Calculated properties

compound, space group, system, theory, mean transverse strain [%]
RhRu, P-3m1, "ε_[11-20] = +1%, uniaxial", r2SCAN meta-GGA, -0.255
Zr3GeO8, I-42m, +0.8% uniaxial strain along [001], HSE06 hybrid DFT, -0.154
Cu3SrBa2As3, R32, "ε_[11-20] = +0.5%, uniaxial", r2SCAN meta-GGA, -0.109
tetragonal Mo2B, I4/mcm, +0.5% uniaxial strain along [001], r2SCAN meta-GGA, -0.151